Computed values

NbWMo14 (P4/mmm); r2SCAN+rVV10; density of states within about 0.4 eV of the Fermi energy 0.545 states/eV per atom
CuAgO₂ (P6₃/mmc, No. 194); DFT-r2SCAN; density of states within about 0.4 eV of the Fermi energy 0.209 states/eV per atom; spin polarization near the Fermi level 43.85 %; max. atomic spin moment m_s 0.979 μB
Co₃Ir₃W₂ (P-6m2, No. 187); DFT-HSE06; density of states within about 0.4 eV of the Fermi energy 0.301 states/eV per atom; spin polarization near the Fermi level -14.46 %; max. atomic spin moment m_s 1.760 μB
InPtBa₂O₆ (Fm-3m, No. 225), O-site N (N_O), 1 out of 24; DFT-HSE06; density of states within about 0.4 eV of the Fermi energy 0.435 states/eV per atom
In₄Pd₂Sc₃ (P3, No. 143), Sc-site Lu (Lu_Sc), 1 out of 9; DFT-HSE06; density of states within about 0.4 eV of the Fermi energy 0.281 states/eV per atom
TaW3Mo2 (P4/mmm), Fe substituting for W (next to 4 Mo and 4 W), 1 in 12; r2SCAN+rVV10; density of states within about 0.4 eV of the Fermi energy 0.479 states/eV per atom; spin polarization near the Fermi level 10.35 %; M_tot per cell 2.254 μB; max. atomic spin moment m_s 2.649 μB
TcBr₃ (Pmmn, No. 59), neutral Tc monovacancy (V_Tc), 32 atoms per supercell; rVV10; density of states within about 0.4 eV of the Fermi energy 1.028 states/eV per atom
Ir₃Cr₂B₅ (Imm2, No. 44), neutral Ir-on-Cr antisite (Ir_Cr), 50 atoms per supercell; DFT (LDA); density of states within about 0.4 eV of the Fermi energy 0.498 states/eV per atom